Simulation summary

rev-vdW-DF2//r²SCAN+rVV10 gives the reaction Ga* + N2H4(g) → Ga(N2H4)* at a top Ga atom (originally bonded to 3 F and 2 O) on F-terminated β-Ga2O3(010) (11.6 F/nm²) (lateral cell area of 1.37 nm²) (remark: not checked against measurements; the surface is metastable, as it has a lower form) a ligand uptake energy (negative = exothermic) of -2.07 eV.